ordered Cd0.6Zn0.4Se0.4Te0.6 (space group Imm2, no. 44) (+2% (010) biaxial strain) was studied in HSE12+SOC, where its calculated energy band gap equals 1.37 eV.
Within optPBE-vdW, MgHfPtZn (space group F-43m, no. 216) (at 15 gigapascals) is found to have a calculated energy band gap of 0.00 eV.
Mg2CdHgSe4 (space group Pm) (on the lattice of Mg2CdHgTe4) was studied in DFT-PBEsol, where its calculated energy band gap equals 0.65 eV.
CsZn4P2As (space group P4/mmm, no. 123) was studied in DD-r2SCANH, where its calculated energy band gap equals 1.01 eV.